DFT results

CO on the (0001) surface of ruthenium precovered with 4.9 iodine atoms per nm², lateral cell area: 1.02 nm²; rev-vdW-DF2; shortest bond from adsorbate C to surface Ru 1.88 Å; C-O bond length within the adsorbate 1.16 Å